First-principles data

When a neutral Ge atom on Ga's site in clean GaAs(110) (1.35 nm² cell) is calculated with r2SCAN+rVV10, the average Ge–host bond length in the topmost atomic layer is 2.46 angstrom, the ⟨d(Ge–host)⟩ for Ge in atomic layer 2 is 2.46 angstrom, the avg. Ge-host bond length (Ge in atomic layer 3) is 2.48 angstrom, the average Ge–host bond length in the fourth layer is 2.46 angstrom and the mean distance from germanium in the sixth atomic layer to its bonded host neighbours is 2.52 angstrom.

We ran r2SCAN+rVV10 on a neutral Ge atom on In's site in clean InN(10-10) (1.61 nm² cell) and found that its average Ge–host bond length in the topmost atomic layer is 1.81 angstrom, its ⟨d(Ge–host)⟩ for Ge in atomic layer 2 is 1.89 angstrom, its avg. Ge-host bond length (Ge in atomic layer 3) is 1.90 angstrom, its average Ge–host bond length in the fourth layer is 1.90 angstrom and its mean distance from germanium in the sixth atomic layer to its bonded host neighbours is 1.90 angstrom.